With r2SCAN+rVV10, we obtain for a loss peak (mostly the symmetric C-H stretch of CH3 bonded to Si) in the infrared difference spectrum (after less before, reacting groups only, field normal to the surface, 20 cm-1 line width) of the step O-SiMe3* + GaMe3 → O-GaMe2* + SiMe4 (earlier: SiMe3(NMe2) binds at O-H and loses NMe2 as HNMe2) on α-cristobalite SiO<sub>2</sub>(101) surface with 4.9 single silanol groups per nm² (lateral cell size 1.6 nm²) (remark: not checked against measurements; the product may have lower forms) an IR int. loss (normalized per cell, height-matched single line) of 1.7 km/mol.